First-principles data

Q: What does DFT-HSE06 give for Ti substituting for Si adjacent to a vacancy on the Si sublattice in 4H-silicon carbide (4H polytype, charge -3, spin 1/2, on the hexagonal site of Si and the quasi-cubic site of Si, about C1 symmetry, nucleus: C with 3 Si at 1.83 Å, with the most spin)?
A: The ¹³C isotropic hyperfine parameter a_iso is 126 MHz, the ¹³C anisotropic hyperfine parameter b (A∥ = a + 2b) is 60.8 MHz, the site spin magnetisation (Voronoi-cell integration) is 0.695 electrons, the s-orbital spin population in the atom's PAW sphere is 0.029 electrons and the atomic p spin population ρ_p (PAW sphere) is 0.346 electrons.